DFT results

amorphous InGaZnO4 (cooled at 3 K/ps), O atom (neighbours Ga at 1.89 Å (which has 5 O), Zn at 2.05 Å (4 O), Zn at 2.10 Å (5 O), In at 2.19 Å (4 O)), defect-free, quenched sample 7 by LAK ΔSCF on r2SCAN geometries (remark: not checked against measurements; a learned potential made the glass) -> O 1s core-level binding energy shift relative to the O average in the defect-free film -0.05 eV
epsilon-cobalt monosilicide, nickel replacing cobalt (NiCo) by RPBE (remark: not checked against measurements) -> lowest principal elastic dipole moment (positive sign: defect expands the lattice) 0.6 eV, median of the three elastic dipole tensor eigenvalues (positive when the crystal tends to expand) 0.6 eV, highest principal component of the elastic dipole tensor, P_max (positive for expansion of the host) 1.5 eV
hexagonal gallium(III) nitride, arsenic-vacancy pair (AsN–VGa), total magnetic moment 1 μB for q = -2 and 0 μB for q = -3 by DD-r2SCAN -> ε(-3/-2) − Ev 3.21 eV, Ec − ε(-3/-2) 0.48 eV
a free-standing (111) film of 5 cation layers cut from cubic P-43m ZrO2, with 4 H2O taken up on each face per 45 Å² cell by PBEsol on r2SCAN+rVV10 geometries (remark: not checked against measurements; the film left that phase as it relaxed, and what it became depends on the search; some molecules are loosely bound and turn easily; sensitive to the arrangement of H) -> unsigned vacuum potential jump ΔV_vac between opposite faces 0.45 eV
reaction Zr(CH3)* → Zr* + CH3* on Si-terminated ZrSi2(021) (axes c < a < b) by r2SCAN+rVV10//rev-vdW-DF2 (remark: the same calculation in rev-vdW-DF2 missed its lab check; an earlier saddle may be higher) -> energy barrier for the surface reaction from the adsorbed initial state 0.20 eV
surface reaction CH3CH2C(O)CHCHCCH(ads) + O(ads) → CH3CHC(O)CHCHCCH(ads) + OH(ads) on Mo(110) by r2SCAN+rVV10//rev-vdW-DF2 (remark: the same calculation in rev-vdW-DF2 missed its lab check; the barrier may be too low, as DFT didn't follow the whole path) -> energy barrier measured from the isolated adsorbed reactants 1.65 eV
Ba-substituted polar orthorhombic ZrO2 with Ba on 3.12% of cation sites and 1.56% of the O sites vacant to compensate it, uniform cation-plane-crossing switching path through Pbcm (oxygen crosses), (001) film, ε_biax = -2%, one quasirandom Zr31BaO63 cell by PBEsol (remark: not checked against measurements) -> polarization reversal barrier 112.0 meV per formula unit, energy difference between the reversed and initial states at fixed dopant positions -0.1 meV per formula unit, c-axis spontaneous polarization, half the polarization change on switching 61.5 μC/cm²
dissociation of adsorbed C2 into 2 C adatoms on Ni/Si-terminated NiSi(111) by r2SCAN+rVV10//rev-vdW-DF2 (remark: the same calculation in rev-vdW-DF2 missed its lab check) -> energy barrier for the surface reaction from the adsorbed initial state 2.13 eV